Compound & Symmetry & System & Theory & Remark & Result \\
\hline
Bi4S5Te & C2/m & - & HSE03 & doubtful & hole mass (harmonic mean over directions) 0.366 m_e \\
SnMn$_2$S$_4$ & Cmmm & [010], [100] shear strain component = +2.25% & AM05 & - & magnetic moment 0.0 μB per atom \\